Within r²SCAN+rVV10 with HSE06 band edges, the Mo$_2$N (001)/TiCoSb (100) contact (remark: this method failed a lab check: a barrier's change between two metals on one substrate) is found to have an n-type SBH of 0.53 eV and a p-type SBH of 0.87 eV.
Within r²SCAN+rVV10 with HSE06 band edges, SiO$_2$ (0001) (quartz structure) with an Ag (001) overlayer is found to have an n-type SBH of 1.83 eV. When Ag on SiO2 (amorphous) is measured, the Schottky barrier for electrons is 4.07 eV (film, SiO2 electron affinity taken as 0.9 eV, C-V).
the YPt$_3$ (110)/polar orthorhombic ZrO$_2$ (110) contact was studied in r²SCAN+rVV10 with HSE06 band edges (remark: this method failed a lab check: a barrier's change between two metals on one substrate), where its n-type SBH equals 2.47 eV and its p-type SBH equals 3.03 eV.
Within r²SCAN with HSE06 band edges, a C$_{49}$-TiSi$_2$/Si (001) Schottky contact, with interfacial Pd (remark: this method failed its lab check) is found to have an n-type SBH of 0.92 eV and a p-type SBH of 0.20 eV.
a NbNi$_3$/O-terminated diamond (111) Schottky contact was studied in r²SCAN with HSE06 band edges (remark: this method failed its lab check), where its n-type SBH equals 3.42 eV and its p-type SBH equals 1.87 eV.
Within r²SCAN with hybrid band edges, amorphous BeTiO3 on GaN (remark: a learned potential made the glass; this method failed a lab check: barrier for electrons) is found to have a CBO (insulator minus the semiconductor) of 0.91 eV.
Within r²SCAN+rVV10 with HSE06 band edges, 1L-SnS$_2$ supported on Sn (100) (remark: this method failed a lab check: a barrier's change between two contacts, against spectra) is found to have an n-type SBH of 0.213 eV and a p-type SBH of 2.251 eV.
Within r²SCAN with HSE06 band edges, a Ni$_2$Si/Si (111) Schottky contact, with interfacial Au (remark: this method failed its lab check) is found to have an n-type SBH of 0.58 eV and a p-type SBH of 0.54 eV.
a PdTe/ZnO (0001) Schottky contact was studied in r²SCAN with HSE06 band edges (remark: this method failed its lab check), where its n-type SBH equals -0.38 eV and its p-type SBH equals 2.88 eV.
a HfSn/AlGaAs$_2$ (110) Schottky contact was studied in r²SCAN with HSE06 band edges (remark: this method failed its lab check), where its n-type SBH equals 0.83 eV and its p-type SBH equals 0.90 eV.
Within r²SCAN+rVV10 with HSE06 band edges, the ScB$_2$ (0001)/SrTa$_4$O$_{11}$ (10$\bar{1}$2) contact (remark: this method failed a lab check: a barrier's change between two metals on one substrate) is found to have an n-type SBH of 0.39 eV and a p-type SBH of 4.52 eV.
an YSb/AlGaAs$_2$ (110) Schottky contact was studied in r²SCAN with HSE06 band edges (remark: this method failed a lab check: a barrier's change between two contacts on one III–V crystal; this method failed a lab check: a barrier's change between two nitrides or other such compounds on Si or Ge), where its n-type SBH equals 1.04 eV and its p-type SBH equals 0.70 eV.
a Zr/InGaP$_2$ (110) Schottky contact was studied in r²SCAN with HSE06 band edges (remark: this method failed a lab check: a barrier's change between two contacts on one III–V crystal; this method failed a lab check: a barrier's change between two nitrides or other such compounds on Si or Ge), where its n-type SBH equals 0.86 eV and its p-type SBH equals 0.87 eV.
Within r²SCAN with hybrid band edges, the 4H-SiC/a-Zr$_{0.6}$Be$_{0.4}$O$_{1.6}$ interface (remark: a learned potential made the glass; this method failed a lab check: barrier for electrons) is found to have a CBO (insulator minus the semiconductor) of 0.545 eV.
P63/mmc TaS2(0001) on Fm-3m Mg2Ge(111) was studied in r²SCAN+rVV10 with HSE06 band edges (remark: this method failed a lab check: a barrier's change between two metals on one substrate), where its n-type SBH equals 0.51 eV and its p-type SBH equals -0.09 eV.
a ZrIr$_2$/6H-SiC (000$\bar{1}$) Schottky contact was studied in r²SCAN with HSE06 band edges (remark: this method failed its lab check), where its n-type SBH equals 1.02 eV and its p-type SBH equals 1.89 eV.
Within r²SCAN with HSE06 band edges, Hf2Au on c-BN(001) (remark: this method failed its lab check) is found to have an n-type SBH of 2.71 eV and a p-type SBH of 3.07 eV.
Within r²SCAN with HSE06 band edges, a CaAg/GaN (000$\bar{1}$) Schottky contact (remark: this method failed its lab check) is found to have an n-type SBH of 0.91 eV and a p-type SBH of 2.24 eV.
a Fe/InP (110) Schottky contact was studied in r²SCAN with HSE06 band edges (remark: this method failed a lab check: a barrier's change between two contacts on one III–V crystal; this method failed a lab check: a barrier's change between two nitrides or other such compounds on Si or Ge), where its n-type SBH equals 0.29 eV and its p-type SBH equals 1.04 eV. In experiments on Fe on InP, the Schottky barrier for electrons is 0.55 eV ((110) face, 300 K, n-type, chemically etched surface, I-V).
substitutional C on the Si site at the CoSi$_2$(001)/Si(001) interface with half an atomic plane of Co (sheet concentration of 1.69×10¹⁴ atoms/cm²) was studied in DFT-HSE06 (remark: another sort of site lies lower; a lone dopant may differ; an idealized interface; the same calculation in r2SCAN failed its lab check), where its Schottky barrier height for electrons equals 0.80 eV and its Schottky barrier height for holes equals 0.36 eV.
Within r²SCAN with HSE06 band edges, a TiRu/6H-SiC (000$\bar{1}$) Schottky contact (remark: this method failed its lab check) is found to have an n-type SBH of 1.24 eV and a p-type SBH of 1.67 eV.
RhBi2 on 3C-SiC(001) was studied in r²SCAN with HSE06 band edges (remark: this method failed its lab check), where its n-type SBH equals 0.90 eV and its p-type SBH equals 1.32 eV.
Within r²SCAN+rVV10 with HSE06 band edges, YVO$_4$ (110) (zircon structure) with a Ni (111) overlayer is found to have an n-type SBH of 0.44 eV.
the AuSn (10$\bar{1}$0)/BaZnO$_2$ (10$\bar{1}$0) contact was studied in r²SCAN+rVV10 with HSE06 band edges (remark: this method failed a lab check: a barrier's change between two metals on one substrate), where its n-type SBH equals 1.35 eV and its p-type SBH equals 2.63 eV.
the CoGa (110)/ferroelectric orthorhombic HfO$_2$ (110) contact was studied in r²SCAN+rVV10 with HSE06 band edges (remark: this method failed a lab check: a barrier's change between two metals on one substrate), where its n-type SBH equals 2.58 eV and its p-type SBH equals 3.46 eV.
Within r²SCAN with HSE06 band edges, YH2 on ZnO(0001) (remark: this method failed its lab check) is found to have an n-type SBH of -0.56 eV and a p-type SBH of 3.06 eV.
Within r²SCAN+rVV10 with HSE06 band edges, the WC (10$\bar{1}$0)/BaO (100) contact (remark: this method failed a lab check: a barrier's change between two metals on one substrate) is found to have an n-type SBH of 2.51 eV and a p-type SBH of 0.71 eV.
ZrN on AlP(001) was studied in r²SCAN with HSE06 band edges (remark: this method failed a lab check: a barrier's change between two contacts on one III–V crystal; this method failed a lab check: a barrier's change between two nitrides or other such compounds on Si or Ge), where its n-type SBH equals 0.75 eV and its p-type SBH equals 1.50 eV.
the NbIr$_3$ (100)/CdO (100) contact was studied in r²SCAN+rVV10 with HSE06 band edges (remark: this method failed a lab check: a barrier's change between two metals on one substrate), where its n-type SBH equals -1.39 eV and its p-type SBH equals 2.26 eV.
P63/mmc NiAs(10-11) on C2/m In2Ge2O7(111) was studied in r²SCAN+rVV10 with HSE06 band edges (remark: this method failed a lab check: a barrier's change between two metals on one substrate), where its n-type SBH equals 0.42 eV and its p-type SBH equals 3.46 eV.
Within r²SCAN with HSE06 band edges, a TiB$_2$/CdSe (0001) Schottky contact (remark: this method failed a lab check: a barrier's change between two contacts on one III–V crystal; this method failed a lab check: a barrier's change between two nitrides or other such compounds on Si or Ge) is found to have an n-type SBH of -0.40 eV and a p-type SBH of 1.82 eV.
Within r²SCAN with hybrid band edges, amorphous B0.8Hf0.2O1.37N0.15 on monolayer WSe2 (remark: a learned potential made the glass; this method failed its lab check) is found to have a CBO (insulator minus the semiconductor) of 2.152 eV and a VBO (barrier for holes from the semiconductor into the insulator) of 4.079 eV.